DFT results

N12-SX gives As substituting for S in Sc2GeS (R-3m) (1 in 7) a density of states within about 0.4 eV of the Fermi level of 0.236 states/eV per atom.
HSEsol gives keithconnite (Pd$_{20}$Te$_{7}$) a density of states within about 0.4 eV of the Fermi level of 0.314 states/eV per atom.
HSE06 gives Cl substituting for Te (6-fold site) in Nb3Te4 (P63/m) (1 in 16) a density of states within about 0.4 eV of the Fermi level of 0.276 states/eV per atom.
HISS gives Co2Al3 (I4/mmm) a density of states within about 0.4 eV of the Fermi level of 0.211 states/eV per atom, a spin polarisation near the Fermi level of 6.89 % and a largest spin moment on one atom of 1.058 μB.
r²SCAN+rVV10+SOC predicts that Bi at the Sb position (Bi$_\text{Sb}$) in Heusler MgPd$_{2}$Sb (1/8 substitution) has a density of states within about 0.4 eV of the Fermi level of 0.304 states/eV per atom.
r²SCAN gives Nb at the Hf position (Nb$_\text{Hf}$) in Ba$_{2}$HfLaO$_{6}$ (C2/m) (1/4 substitution) a density of states within about 0.4 eV of the Fermi level of 0.807 states/eV per atom.
PBEsol gives Ca$_{3}$La$_{3}$Pd$_{4}$ (C2) a density of states within about 0.4 eV of the Fermi level of 0.755 states/eV per atom.
PBEsol predicts that SiSn (P2/m) has a density of states within about 0.4 eV of the Fermi level of 0.160 states/eV per atom.